F14K4Sb2Sn (space group P-1)
functional: DFT (r2SCAN)
bulk over shear modulus: 2.12
longitudinal sound speed: 3.44 km/s
transverse sound speed: 1.85 km/s
mean sound speed: 2.07 km/s
Debye temperature: 243 K
minimum lattice thermal conductivity: 0.62 W/(m K)

Ga2Ni4V3 (space group P-3m1)
functional: DFT (r2SCAN)
bulk modulus: 197 GPa

BaCl8Cu2Mn (space group C2/m)
functional: r²SCAN+U+rVV10
energy above hull: 93 meV/atom
density: 3.29 g/cm³

ditellurium iodide (space group Pnma)
functional: r²SCAN+rVV10
nearest neighbours (Te–Te): 2.87 Å
nearest neighbours (Te–I): 3.09 Å

RhSn (space group P63/mmc)
functional: DFT (r2SCAN)
states at the Fermi level per eV per atom of its element (Rh 4d): 0.33
states at the Fermi level per eV per atom of its element (Sn 5s): 0.051
states at the Fermi level per eV per atom of its element (Sn 5p): 0.28

AgGaGeSe4 (space group I-4)
functional: r²SCAN+rVV10
electron density of states mass: 0.19 m_e
effective density of conduction states at 300 K: 2.1e+18 per cm³
distance to the next conduction band: 1.32 eV
hole mass: 1.4 m_e
hole density of states mass: 6.6 m_e
effective density of valence states at 300 K: 4.3e+20 per cm³

Pt3Zr7 (space group P63mc)
functional: DFT (r2SCAN)
nearest neighbours (Zr–Pt): 2.69 Å

Na2MgGeSe4 (space group I-42m)
functional: DFT (r2SCAN)
mean Bader basin volume (Na): 10.4 Å³
mean Bader basin volume (Mg): 6.8 Å³
mean Bader basin volume (Ge): 14.8 Å³
mean Bader basin volume (Se): 37.0 Å³

Y3Ir4Ge13 (space group Pm-3n), 193Ir Mössbauer spectrum
functional: DFT (r2SCAN)
isomer shift against Ir metal (Ir): -0.07 mm/s

SrBOF3 (space group P21/c)
functional: DFT (r2SCAN)
field gradient Vzz (Sr): 5.73 ×10²¹ V/m²
field gradient's asymmetry (Sr): 0.45
quadrupole coupling size (Sr): 42.3 MHz
highest NQR line (Sr): 6.93 MHz
field gradient Vzz (B): -1.10 ×10²¹ V/m²
field gradient's asymmetry (B): 0.79

H5Li4Tc (space group I4/m)
functional: DFT (r2SCAN)
volume: 8.1 Å³/atom

CsCu2NbTe4 (space group Pna21)
functional: r²SCAN+rVV10
nearest neighbours (Cu–Te): 2.59 Å
nearest neighbours (Nb–Te): 2.62 Å
nearest neighbours (Cs–Te): 3.76 Å